DFT results

* reaction CpH* → (Cp)* + H* on Al/Cu-terminated θ-CuAl2(101): rev-vdW-DF2 d(C–H) at the transition state for the bond being cleaved 1.49 Å, ν_imag of the transition state (magnitude, slab frozen) 697 1/cm, net Bader charge of the adsorbate at the transition state -0.42 e, zero-point energy correction to the forward activation energy -0.18 eV
* the reaction Ni(iPr-amd)2* → Ni(CH3CH(CH3)NC(CH3)NC(CH3)CH3)(iPr-amd)* + H* on Al/Ni-terminated NiAl(110) precovered with 1.8 CH3CH(CH2)CH3 per nm², 1.64 nm² cell, iPr-amd: N,N'-diisopropylacetamidinate: rev-vdW-DF2 d(C–H) at the transition state for the bond being cleaved 1.78 Å, ν_imag of the transition state (magnitude, slab frozen) 477 1/cm, net Bader charge of the adsorbate at the transition state -0.64 e, zero-point energy correction to the forward activation energy -0.22 eV
* H abstraction from CH3CH2I* to give CH2CH2I* and H* on Ru(0001) bearing 1.3 PhEt per nm², 1.59 nm² cell, PhEt: ethylbenzene: rev-vdW-DF2 (remark: a reactant or product has no intact minimum; further bonds break past the saddle) d(C–H) at the transition state for the bond being cleaved 1.18 Å, ν_imag of the transition state (magnitude, slab frozen) 57 1/cm, net Bader charge of the adsorbate at the transition state -0.12 e, zero-point energy correction to the forward activation energy -0.10 eV
* c-C5H5(a) → c-[CCHCHCHCH](a) + H(a) on Ir(100): rev-vdW-DF2 d(C–H) at the transition state for the bond being cleaved 1.62 Å, ν_imag of the transition state (magnitude, slab frozen) 920 1/cm, net Bader charge of the adsorbate at the transition state -0.14 e, zero-point energy correction to the forward activation energy -0.17 eV
* loss of one H atom from adsorbed HCOOH to the Mo(110) surface, leaving COOH* and H*, at a (CH3)3CN precoverage of 2.9 per nm², supercell area of 1.75 nm²: rev-vdW-DF2 d(C–H) at the transition state for the bond being cleaved 1.36 Å, ν_imag of the transition state (magnitude, slab frozen) 215 1/cm, net Bader charge of the adsorbate at the transition state -0.99 e, zero-point energy correction to the forward activation energy -0.12 eV
* reaction Rh(C2H4)2(acac)* → Rh(CH3C(O)CHC(CH2)O)(C2H4)2* + H* on Rh(111) precovered with 1.3 acac per nm², 1.57 nm² cell, acac: acetylacetonate: rev-vdW-DF2 d(C–H) at the transition state for the bond being cleaved 1.44 Å, ν_imag of the transition state (magnitude, slab frozen) 769 1/cm, net Bader charge of the adsorbate at the transition state -0.28 e, zero-point energy correction to the forward activation energy -0.13 eV
* reaction cyclo[CH2CH2CH2CHCHCH]* → chd* + H* on Mo/Si-terminated tetragonal MoSi2(110), chd: 1,3-cyclohexadiene: rev-vdW-DF2 d(C–H) at the transition state for the bond being cleaved 1.65 Å, ν_imag of the transition state (magnitude, slab frozen) 696 1/cm, net Bader charge of the adsorbate at the transition state -1.56 e, zero-point energy correction to the forward activation energy -0.10 eV
* reaction Co(iPr-dad)2* → Co(CH3CH(CH3)NCHCNCH(CH3)CH3)(iPr-dad)* + H* on Co/Si-terminated CoSi(100) precovered with 0.6 iPr-dad per nm², 1.56 nm² cell, iPr-dad: 1,4-diisopropyl-1,4-diazabutadiene: rev-vdW-DF2 d(C–H) at the transition state for the bond being cleaved 1.59 Å, ν_imag of the transition state (magnitude, slab frozen) 648 1/cm, net Bader charge of the adsorbate at the transition state -0.47 e, zero-point energy correction to the forward activation energy -0.14 eV